PdNi5B2 (palladium nickel boride) in Immm by HISS => computed bandgap energy 0.00 eV
Se in C2/c by HSE06+D3(BJ) => computed bandgap energy 1.27 eV [experiment: Se (grey selenium): band gap 1.8 eV (300 K)]
Lu2MgSiSe6 in R-3 by r²SCANh => computed bandgap energy 1.52 eV
intermetallic MnFe4Al3 in P4/mmm, under uniaxial strain of +1% in the [001] direction by LDA (remark: doubtful) => computed bandgap energy 0.00 eV
Lu3Sb2Te in P63/mmc by r2SCAN => computed bandgap energy 0.00 eV
Mg2CdZnO4 in P3m1, -1.2% biaxial strain in the (0001) plane by evGW@r²SCAN => computed bandgap energy 2.89 eV
MgB2Se4 in I4/m, at the lattice parameters of MgB2S4 by HSE06 => computed bandgap energy 1.74 eV
Pd4Ag2ZnHg in P4/mmm by HSE06 => computed bandgap energy 0.00 eV